Computed values

Crystal, Symmetry, System, Theory, Result
tetragonal potassium strontium nickel germanide KSr₂Ni₅Ge₅, P4/nmm, -, r²SCAN+rVV10, formation enthalpy -0.4 eV atom⁻¹
rhombohedral actinium gallium oxide AcGaO₃, R-3c, -, DFT (r2SCAN), crystal density 9.30 g cm⁻³; atomization energy per atom 5.94 eV atom⁻¹
tetragonal scandium telluride Sc₄Te₅, I4/m, -, DFT (r2SCAN), net magnetization 0.0 μB/atom
triclinic P₁₅S₂, P1, -, r²SCAN+rVV10, formation enthalpy 0.0 eV atom⁻¹
tetragonal magnesium beryllium selenide MgBeSe₂, I-42d, -, "HSE06 with spin-orbit coupling where it matters, averaged at 300 K, over all directions", average hole effective mass (HSE06) 0.86 mₑ
cubic ThPdSn intermetallic, F-43m, -, DFT (r2SCAN), bulk modulus B_0 105 GPa
tetragonal Zr₇RhInAl intermetallic, P4/mmm, -, DFT (r2SCAN), formation enthalpy -0.4 eV atom⁻¹
rhombohedral gallium titanium nitride Ga₂Ti₄N₃, R-3m, -, DFT (r2SCAN), crystal density 5.71 g cm⁻³; atomization energy per atom 5.73 eV atom⁻¹; D(E_F) 0.325 per eV per atom
monoclinic sodium zinc oxide Na₂Zn₃O₄, C2/c, -, "the study of doping limits (r²SCAN, against HSE06's band edges)", p-type pinning level E_pin − E_VBM 0.56 eV; n-type Fermi-level limit below E_C 0.05 eV
orthorhombic CeP₂O₇, P2₁2₁2₁, -, r²SCAN+U, formation enthalpy -2.9 eV atom⁻¹
tetragonal scandium hafnium antimonide ScHfSb, I4/mmm, (001) surface plane, DFT (r2SCAN), workfunction 2.8 eV
CsRb3MgBr6, R-3c, -, r²SCAN+rVV10, bulk modulus B_0 16 GPa